When the band of the antisymmetric Si-O stretch of O bonded to two Si (one mode per cell) at the reacting site before the step O-SiMe3* + WF6 → O-WF5* + SiMe3F (earlier: SiMe3(NMe2) binds at O-H and loses NMe2 as HNMe2) on α-cristobalite SiO2(101) slab bearing 4.9 single silanols (≡Si-OH) per square nanometer of surface (1.6 nm² surface cell) is calculated with GGA-PBEsol, the mean bond distance of the stretching bonds is 1.637 Å.
We ran rev-vdW-DF2 on the band of the antisymmetric N-H stretch of weakly hydrogen-bonded NH2 bonded to Si (one mode per cell) at the reacting site after the step N-H* + Hf(NMe2)4 → N-Hf(NMe2)3* + HNMe2 on NH2/NH-terminated β-Si3N4(10-10) (4.5 NH2 nm⁻², 4.5 NH nm⁻²) (1.3 nm² surface cell) (remark: the product may have lower forms) and found that its mean bond distance of the stretching bonds is 1.026 Å.
We ran GGA-PBEsol on the band of the Hf-O stretch of OH bonded to Ga and Hf (mixed with the Ga-O stretch of OH bonded to Ga and Hf; one mode per cell) at the reacting site after the step O-H* + GaEt3 → O-GaEt2* + C2H6 on (-111) facet of monoclinic HfO2 hydroxylated to 2.3 terminal and 2.3 bridging OH sites per nm² (1.3 nm² surface cell) (remark: the product may have lower forms) and found that its mean bond distance of the stretching bonds is 2.124 Å.
When the band of the Si-H stretch of SiH bonded to four Si (one mode per cell) at the reacting site before the step H* + H* → H2(g) (at an adatom and the nearest rest atom (Si-H and Ge-H)) on otherwise clean Si(111)-2×2 with adatoms (1.5 nm² surface cell) is calculated with GGA-PBEsol, the mean bond distance of the stretching bonds is 1.513 Å.